Computed values

When an ordered monolayer of the alcohol C10H5F17O (R-OH → RO* + H*, R = 1H,1H,2H,2H-perfluorodecyl, H* on a surface anion) on uncovered (110) surface of SnO2 with the rutile structure (packing density 1.86 molecules/nm², 2 per supercell) is calculated with rev-vdW-DF2 (remark: not checked against measurements; sensitive to the slab's thickness), the ΔE_rxn per molecule (vs uncoated surface + gas, negative if favourable) is -2.52 eV and the grafting energy per unit area from the vapour onto the ungrafted surface (negative = favourable) is -4.7 eV/nm².
We ran rev-vdW-DF2 on an ordered monolayer of the carboxylic acid C7HF5O2 (R-COOH → RCOO* + H*, R = pentafluorophenyl, H* on a surface anion) on unmodified Cu2O (111) surface (packing density 2.15 molecules/nm², 2 per supercell) (remark: not checked against measurements; a non-stoichiometric surface may be more stable; protons moved, so the layer isn't quite the equation's product; includes a rearrangement of the surface) and found that its ΔE_rxn per molecule (vs uncoated surface + gas, negative if favourable) is -1.88 eV and its grafting energy per unit area from the vapour onto the ungrafted surface (negative = favourable) is -4.0 eV/nm².
When an ordered monolayer of the phosphonic acid C12H27O3P (R-PO(OH)2 → RPO3H* + ½ H2, R = dodecyl) on bare Re(0001) (3.81 molecules per nm², 1 per cell) is calculated with BEEF-vdW on rev-vdW-DF2 geometries (remark: not checked against measurements), the ΔE_rxn per molecule (vs uncoated surface + gas, negative if favourable) is -2.43 eV and the WF of the uncoated surface is 5.24 eV.
We ran optB88-vdW on rev-vdW-DF2 geometries on an ordered monolayer of the thiol C12H26S (R-SH → RS* + H*, R = dodecyl, H* on a surface anion) on bare α-Al2O3(1-102) (2.74 molecules per nm², 2 per cell) (remark: not checked against measurements) and found that its ΔE_rxn per molecule (vs uncoated surface + gas, negative if favourable) is -2.65 eV.
We ran optB88-vdW on rev-vdW-DF2 geometries on an ordered monolayer of the thiol C12H10S (R-SH → RS* + ½ H2, R = biphenyl-4-yl) on pristine (111) facet of Rh (packing density 3.22 molecules/nm², 1 per supercell) (remark: not checked against measurements) and found that its ΔE_rxn per molecule (vs uncoated surface + gas, negative if favourable) is -2.80 eV.
We ran BEEF-vdW on rev-vdW-DF2 geometries on an ordered monolayer of the sulfonic acid C12H26O3S (R-SO3H → RSO3* + ½ H2, R = dodecyl) on unmodified RuAl (110) surface (packing density 3.99 molecules/nm², 1 per supercell) (remark: not checked against measurements; r2SCAN+rVV10's magnetism here may be an artefact) and found that its ΔE_rxn per molecule (vs uncoated surface + gas, negative if favourable) is -2.04 eV and its WF of the uncoated surface is 4.91 eV.
When an ordered monolayer of the sulfonic acid C18H38O3S (R-SO3H → RSO3* + H*, R = octadecyl, H* on a surface anion) on bare rutile TiO2(110) (2.61 molecules per nm², 1 per cell) is calculated with optB88-vdW on rev-vdW-DF2 geometries (remark: not checked against measurements; sensitive to the slab's thickness), the ΔE_rxn per molecule (vs uncoated surface + gas, negative if favourable) is -4.29 eV.
We ran BEEF-vdW on rev-vdW-DF2 geometries on an ordered monolayer of the alcohol C12H26O (R-OH → RO* + H*, R = dodecyl, H* on a surface anion) on ZrO2(001) (monoclinic, clean surface) (packing density 3.73 molecules/nm², 1 per supercell) (remark: not checked against measurements; the surface may rebuild to a lower form) and found that its ΔE_rxn per molecule (vs uncoated surface + gas, negative if favourable) is -2.12 eV.